Simulation summary

compound; system; theory; remark; specific resistance added to the clean boundary's [fΩ m²]; specific resistance [fΩ m²]; mean electron reflection probability [%]; Landauer conductance per area [×10¹⁵ S/m²]
Co at the Σ9 (221)[1-10] symmetric tilt grain boundary in fcc Rh; occupying Rh lattice sites, 4.62 solutes per nm²; LDA + Landauer transport; "the same calculation in r2SCAN missed its lab check on pure metals' clean boundaries; the functionals differ widely on the added resistance; what a magnetic solute adds depends strongly on the functional; may not be converged"; 0.009; 0.415; 48.3; 1.162